DFT results

orthorhombic Cu2InSn in Pmmn, (1 0 0)-oriented surface, 6.1 Å film | r²SCAN (remark: doubtful) | electronic density of states near the Fermi level (within about 0.2 eV) 0.358 states/eV per atom
monoclinic IrPdSi2 in P2_1/m, (0 0 1)-oriented surface, 12.1 Å film | r2SCAN+SOC | work function 4.69 eV